- AuHfReTi in P4/nmm, #129: r²SCAN shear modulus of elasticity 56 GPa, modulus of elasticity 151 GPa
- Ti3RuO8 in Cm: r2SCAN+U shear modulus of elasticity 110 GPa, modulus of elasticity 287 GPa
- CsTl2Fe3O6 in P321: r2SCAN+rVV10 shear modulus of elasticity 25 GPa, modulus of elasticity 67 GPa
- RhW in Pmma, #51: r²SCAN shear modulus of elasticity 151 GPa, modulus of elasticity 390 GPa
- AmCo2 in I4_1/amd, #141: r²SCAN shear modulus of elasticity 16 GPa, modulus of elasticity 44 GPa
- MnSnO4 in I41md: r²SCAN shear modulus of elasticity 102 GPa, modulus of elasticity 264 GPa
- Mn2FeGa7N10 in P-4m2: GGA-PBEsol shear modulus of elasticity 87 GPa, modulus of elasticity 227 GPa
- Ba2NO3Os in Cmcm, #63: r²SCAN shear modulus of elasticity 61 GPa, modulus of elasticity 157 GPa
- corundum-type vanadium(III) oxide in R-3c, #167: r²SCAN shear modulus of elasticity 91 GPa, modulus of elasticity 237 GPa; vs experiment: shear modulus = 80.18 GPa (α-Al2O3 type (trigonal), single crystal, 273 K, Hill average, ultrasonic pulse)
- MgO3V in Imma, #74: r2SCAN+U shear modulus of elasticity 54 GPa, modulus of elasticity 140 GPa
- Mg2CdBi2 in P21/m: r2SCAN+rVV10 shear modulus of elasticity 17 GPa, modulus of elasticity 44 GPa
- MnWN2 in R3m: r²SCAN shear modulus of elasticity 92 GPa, modulus of elasticity 248 GPa
- YFeC in Pnma: r²SCAN shear modulus of elasticity 48 GPa, modulus of elasticity 126 GPa
- BaN2Zr in P4/nmm, #129: r²SCAN shear modulus of elasticity 42 GPa, modulus of elasticity 113 GPa
- VPdGe2 in P21/m: r²SCAN shear modulus of elasticity 65 GPa, modulus of elasticity 166 GPa
- Al2B2CuMn2Mo2 in Cmmm, #65: r²SCAN shear modulus of elasticity 110 GPa, modulus of elasticity 270 GPa